DFT results

## Ni7Pd2Fe2Mn (space group Pmm2), +1.5% (001) biaxial strain
DFT (PBEsol) results
longest Pd–neighbour distance in the first coordination sphere: 2.584 Å
εzz (z normal to the (001) plane): -1.764 %

## PdNiLa4N4 (space group Cmmm), +3.6% (001) biaxial strain
r2SCAN meta-GGA results
longest Pd–neighbour distance in the first coordination sphere: 2.141 Å
εzz (z normal to the (001) plane): -2.297 %

## VPd2 (space group Immm), +1% biaxial strain in the (010) plane
r2SCAN meta-GGA results
longest Pd–neighbour distance in the first coordination sphere: 2.825 Å
εzz (z normal to the (010) plane): -1.395 %

## C6H16I2N2Pd (space group C2/c), at 4 GPa
r2SCAN+rVV10 results
longest Pd–neighbour distance in the first coordination sphere: 2.101 Å
volumetric strain: -15.26 %

## Pd3Mg (space group Pmmn)
r2SCAN meta-GGA results
longest Pd–neighbour distance in the first coordination sphere: 2.837 Å

## PdCoFe2 (space group Cmmm)
DFT (PBEsol) results
longest Pd–neighbour distance in the first coordination sphere: 3.171 Å

## PdHf2N (space group Cmcm), uniaxial [100] strain of +1%
r2SCAN meta-GGA results
longest Pd–neighbour distance in the first coordination sphere: 3.388 Å
mean lateral strain ε_lat: -0.276 %

## AuPdV (space group Pmmm), uniaxial [001] strain of +2%
r2SCAN meta-GGA results
longest Pd–neighbour distance in the first coordination sphere: 2.910 Å
mean lateral strain ε_lat: -0.646 %

## Fe3Co4Pd (space group Pm), -0.75% biaxial strain in the (001) plane
DFT (PBEsol) results
longest Pd–neighbour distance in the first coordination sphere: 3.082 Å
εzz (z normal to the (001) plane): 1.182 %